Simulation summary

Task: estimate the r2SCAN meta-GGA result for Na<sub>2</sub>Mg<sub>2</sub>NiGa<sub>4</sub>Al<sub>18</sub>Ti<sub>2</sub>O<sub>41</sub> (Cm).
Answer: D<sub>calc</sub> 3.94 g cm⁻³, ΔE vs. competing phases 64 meV per atom and cohesive energy per atom 5.99 eV per atom

Q: What does r2SCAN+rVV10 give for AlGeTe (P3m1)?
A: The D<sub>calc</sub> is 4.58 g cm⁻³, the ΔE vs. competing phases is 204 meV per atom and the cohesive energy per atom is 3.56 eV per atom.

Q: What does r2SCAN meta-GGA give for the (001) surface plane of TiNb<sub>2</sub>O<sub>7</sub> (P-1)?
A: The surface energy per unit area is 0.66 J m-2.

Task: estimate the r2SCAN+U result for Cr<sub>2</sub>MoO<sub>6</sub> (P-42<sub>1</sub>m).
Answer: shear modulus 118 GPa and Young's modulus (Y) 304 GPa

Q: What does HSE06 hybrid DFT give for BaCaW2O8 (C2/m)?
A: The net magnetic moment μ is 0.00 μB/atom.

Q: What does r2SCAN+rVV10 give for CsNd<sub>12</sub>Te<sub>14</sub> (Pmm2)?
A: The D<sub>calc</sub> is 6.33 g cm⁻³, the ΔE vs. competing phases is 27 meV per atom and the electronic DOS g(E<sub>F</sub>) is 0.46 per eV per atom.

Q: What does RPBE give for the (511) surface plane of FeCo<sub>2</sub>Ni<sub>2</sub> (Cmmm) (remark: on (511), nearest to Ni)?
A: The RPBE energy barrier for dissociative chemisorption of H<sub>2</sub>(g) is 0.15 eV.

Task: estimate the r2SCAN meta-GGA result for ZnBeSe<sub>2</sub> (I-42d).
Answer: D<sub>calc</sub> 4.88 g cm⁻³, ΔE vs. competing phases 10 meV per atom and cohesive energy per atom 3.47 eV per atom

Task: estimate the LAK result for Sr<sub>4</sub>GeSi (R-3m).
Answer: E<sub>f</sub> -0.45 eV per atom

Q: What does r2SCAN meta-GGA give for KEr<sub>2</sub>CuS<sub>4</sub> (Cmcm)?
A: The D<sub>calc</sub> is 5.30 g cm⁻³ and the ΔE vs. competing phases is -21 meV per atom.

Task: estimate the r2SCAN meta-GGA result for AcP (Fm-3m).
Answer: E<sub>f</sub> -1.75 eV per atom

Task: estimate the r2SCAN meta-GGA result for Zr<sub>8</sub>TiNbZn<sub>2</sub>Sb<sub>4</sub> (I-42m).
Answer: average volume per atom 20.6 Å³ per atom